TiCuIn (110) (Cmcm) (terminated by In over Cu) was studied in DFT-r2SCAN, where its moment within spheres of topmost atoms (Ti) equals 0.66 μB.

Within DFT-r2SCAN, the (001) surface of ZrMnP (Pnma) (ending in Zr over P) is found to have a moment within spheres of topmost atoms (Mn) of 3.47 μB.

Within r²SCAN+U, the (111) face of serrabrancaite (MnPO₄·H₂O) (terminated by O over O) is found to have a moment within spheres of topmost atoms (Mn) of 3.33 μB.

Within DFT-r2SCAN, the (100) surface of FeB-type MnB (Pnma) (ending in Mn over B) is found to have a moment within spheres of topmost atoms (Mn) of 3.20 μB.

Within DFT-r2SCAN, Tm₆ReO₁₂ (0001) (R3̄) (terminated by 3 O over 3 O and 3 Tm) (remark: 4f moments left out) is found to have a moment within spheres of topmost atoms (Re) of 0.10 μB.

Rb₄CuSi₂O₇ (101̄) (P1̄) (terminated by Rb over Rb and 2 O) was studied in DFT-r2SCAN, where its moment within spheres of topmost atoms (Cu) equals 0.61 μB.

Zr₉Co₇In₁₄ (100) (Fm3̄m) (terminated by half a layer of In over Co) was studied in DFT-r2SCAN, where its moment within spheres of topmost atoms (Co) equals 1.12 μB.

Within DFT-r2SCAN, NiPt₈ (301) (I4/mmm) (terminated by NiPt₈ over NiPt₈) is found to have a moment within spheres of topmost atoms (Ni) of 1.27 μB.

cubic Laves phase EuPt₂ (110) (terminated by half a layer of Pt over EuPt) was studied in DFT-r2SCAN, where its moment within spheres of topmost atoms (Eu) equals 6.79 μB.

Within DFT-r2SCAN, the (010) face of cerium thioborate (CeBS₃) (Pna2₁) (terminated by S over S) is found to have a moment within spheres of topmost atoms (Ce) of 1.01 μB.

Within DFT-r2SCAN, Ti₃Sn (110) (Pm3̄m) (terminated by half a layer of Ti over TiSn) is found to have a moment within spheres of topmost atoms (Ti) of 1.50 μB.

ZrCuSiAs-type LaMnAsO (101) (P4/nmm) (terminated by La over MnO) was studied in DFT-r2SCAN, where its moment within spheres of topmost atoms (Mn) equals 4.04 μB.

The (100) face of uranium diarsenide (UAs₂) (P4/nmm) (terminated by UAs₂ over UAs₂) was studied in DFT-r2SCAN, where its moment within spheres of topmost atoms (U) equals 2.05 μB.

Gd₃CuSiS₇ (112̄0) (P6₃) (terminated by Gd (out of GdS) over Gd, S (out of GdS) and S) was studied in DFT-r2SCAN, where its moment within spheres of topmost atoms (Gd) equals 6.91 μB.

alpha-ferrous sulfate (112) (terminated by O over O) was studied in r²SCAN+U, where its moment within spheres of topmost atoms (Fe) equals 3.39 μB.

The (0001) surface of FeRh4Ge2 (R-3m) (ending in Rh over Ge) was studied in DFT-r2SCAN, where its moment within spheres of topmost atoms (Rh) equals 0.33 μB and its moment within spheres of topmost atoms (Fe) equals 3.33 μB.